First-principles data

rev-vdW-DF2 predicts that the reaction Mo(N(CH3)2)4* → Mo(N(CH3)2)3* + N(CH3)2* on Si-terminated tetragonal MoSi2(112) precovered with 3.6 N(CH3)2 per nm² (supercell area of 1.65 nm²) has a Mo-N distance in the transition state (breaking bond) of 2.81 Å, a magnitude of the transition state's imaginary frequency (rigid slab) of 54 cm-1, a net Bader charge on the adsorbate in the transition state of -0.32 e and a zero-point correction to the forward barrier of -0.03 eV.